KTiCl₂F₂ (#65)
functional: r²SCAN+U
mass density: 2.53 g cm⁻³
energy above the convex hull of competing phases: -14 meV atom⁻¹

Cs2KNbSn5 (Cmcm)
functional: DFT-r2SCAN
formation energy from the elements: -0.22 eV per atom

Nb₉Rh (#123)
functional: DFT-PBE
mass density: 8.81 g cm⁻³
energy above the convex hull of competing phases: 29 meV atom⁻¹
cohesive energy: 6.96 eV per atom
total DOS at the Fermi energy: 1.14 per eV per atom

Tb₃NiAl₅ (#189)
functional: DFT-r2SCAN
formation energy from the elements: -0.60 eV per atom

ZrMnAs (#129)
functional: DFT-r2SCAN
mass density: 7.54 g cm⁻³
cohesive energy: 4.77 eV per atom
total DOS at the Fermi energy: 0.537 per eV per atom

Mo₂S₃ (#11)
functional: r²SCAN+D4
remark: the magnetic order is undecided
magnetic moment: 0.03 μB per atom

PtI₃Cl (#9)
functional: DFT-HSE06
calculated band gap E_g: 1.23 eV

TlAuBr₄ (#12)
functional: r²SCAN+rVV10
mass density: 6.31 g cm⁻³
energy above the convex hull of competing phases: 17 meV atom⁻¹
cohesive energy: 2.45 eV per atom